DFT results

- [MoOF2(OH)3]²⁻(aq), octahedral, spin multiplicity 2: ωB97M-V/SMD//B3LYP-D4 with no outer waters E(HOMO) -7.868 eV, LUMO energy (may be a diffuse state) 0.966 eV, ΔG_solv (implicit solvent) -896.6 kJ/mol, total dipole moment (COM origin) 0.49 D
- aqueous [Co(C5H7O2)(OH)(H2O)2], trigonal bipyramidal, quartet, ligand bound by 2 carbonyl O; ligand, in any protonation state: acetylacetonate: ωB97M-V/SMD//B3LYP-D4 with no outer waters E(HOMO) -8.706 eV, LUMO energy (may be a diffuse state) 0.680 eV, ΔG_solv (implicit solvent) -120.3 kJ/mol, electric dipole moment (μ) 7.03 D
- aqueous [SiF4(OH)]⁻, trigonal bipyramidal, singlet: ωB97M-V/SMD//B3LYP-D4 with no outer waters E(HOMO) -11.785 eV, LUMO energy (may be a diffuse state) 0.856 eV, ΔG_solv (implicit solvent) -237.4 kJ/mol, total dipole moment (COM origin) 2.30 D
- [Ru(C2H8N2)2(H2O)2]³⁺ complex in water, octahedral, doublet, ligand bound by 4 amine N; ligand, in any protonation state: ethylenediamine: ωB97M-V/SMD//B3LYP-D4 with no outer waters E(HOMO) -10.172 eV, LUMO energy (may be a diffuse state) -1.384 eV, ΔG_solv (implicit solvent) -1740.0 kJ/mol, total dipole moment (COM origin) 3.54 D
- aqueous [Ti(OH)4(H2O)2], distorted octahedral, singlet: ωB97M-V/SMD//B3LYP-D4 with no outer waters E(HOMO) -10.737 eV, LUMO energy (may be a diffuse state) 0.595 eV, ΔG_solv (implicit solvent) -156.3 kJ/mol, electric dipole moment (μ) 10.85 D
- aqueous [CeCl2(H2O)7]⁺, capped square antiprismatic, doublet: ωB97M-V/SMD//B3LYP-D4 with no outer waters E(HOMO) -9.194 eV, LUMO energy (may be a diffuse state) 0.299 eV, ΔG_solv (implicit solvent) -372.6 kJ/mol, total dipole moment (COM origin) 5.85 D
- [Ti(C4H3O5)(OH)(H2O)2](aq), distorted octahedral, singlet, ligand bound by 1 alcohol O and 2 carboxyl O; ligand, in any protonation state: L-malate: ωB97M-V/SMD//B3LYP-D4 with no outer waters E(HOMO) -10.053 eV, LUMO energy (may be a diffuse state) -0.007 eV, ΔG_solv (implicit solvent) -207.3 kJ/mol, electric dipole moment (μ) 16.94 D
- aqueous [RhCl6]³⁻, octahedral, singlet: ωB97M-V/SMD//B3LYP-D4 with no outer waters E(HOMO) -8.607 eV, LUMO energy (may be a diffuse state) 0.343 eV, ΔG_solv (implicit solvent) -1500.6 kJ/mol, total dipole moment (COM origin) 0.00 D
- aqueous N2H5⁺ ion, singlet, protonated at amine N; ligand, in any protonation state: hydrazine: ωB97M-V/SMD//B3LYP-D4 with no outer waters E(HOMO) -11.223 eV, LUMO energy (may be a diffuse state) 1.131 eV, ΔG_solv (implicit solvent) -336.1 kJ/mol, total dipole moment (COM origin) 3.94 D
- aqueous [Co(C3H4N2)(OH)(H2O)4]⁺ ion, octahedral, quartet, ligand bound by 1 ring N, protonated at ring N; ligand, in any protonation state: pyrazole: ωB97M-V/SMD//B3LYP-D4 with no outer waters E(HOMO) -9.345 eV, LUMO energy (may be a diffuse state) 0.520 eV, ΔG_solv (implicit solvent) -291.5 kJ/mol, total dipole moment (COM origin) 4.74 D
- aqueous species Ni(OH)(H2O)5²⁺, octahedral, spin multiplicity 4: ωB97M-V/SMD//B3LYP-D4 with no outer waters (remark: a ligand is largely a radical, so the oxidation state is only formal) E(HOMO) -11.489 eV, LUMO energy (may be a diffuse state) -3.040 eV, ΔG_solv (implicit solvent) -945.9 kJ/mol, total dipole moment (COM origin) 6.01 D
- aqueous [Co(H2O)6]²⁺, octahedral, quartet: ωB97M-V/SMD//B3LYP-D4 with no outer waters E(HOMO) -10.672 eV, LUMO energy (may be a diffuse state) 0.311 eV, ΔG_solv (implicit solvent) -928.8 kJ/mol, total dipole moment (COM origin) 8.37 D
- aqueous [InF5(H2O)]²⁻, octahedral, singlet: ωB97M-V/SMD//B3LYP-D4 with no outer waters E(HOMO) -11.161 eV, LUMO energy (may be a diffuse state) 0.462 eV, ΔG_solv (implicit solvent) -920.4 kJ/mol, total dipole moment (COM origin) 9.02 D
- aqueous [MoF6(OH)]⁻, capped octahedral, singlet: ωB97M-V/SMD//B3LYP-D4 with no outer waters E(HOMO) -12.186 eV, LUMO energy (may be a diffuse state) -1.833 eV, ΔG_solv (implicit solvent) -224.8 kJ/mol, total dipole moment (COM origin) 3.57 D
- [TeOF6]²⁻(aq), pentagonal bipyramidal, S = 0: ωB97M-V/SMD//B3LYP-D4 with no outer waters E(HOMO) -10.836 eV, LUMO energy (may be a diffuse state) -0.901 eV, ΔG_solv (implicit solvent) -830.6 kJ/mol, total dipole moment (COM origin) 2.53 D
- [WF5(OH)](aq), six-coordinate octahedral, total spin 0: ωB97M-V/SMD//B3LYP-D4 with no outer waters E(HOMO) -13.652 eV, LUMO energy (may be a diffuse state) -1.690 eV, ΔG_solv (implicit solvent) -39.3 kJ/mol, electric dipole moment (μ) 6.94 D